We ran B2GP-PLYP-D3(BJ)//ωB97X-D3(BJ) on the gas-phase dissociative electron attachment e⁻ + TiCl2(OMe)2 → TiCl(OMe)2⁻ + Cl (remark: not checked against measurements; a ground state's spin is unsure) and found that its thermodynamic threshold energy at 0 K is 3.80 eV.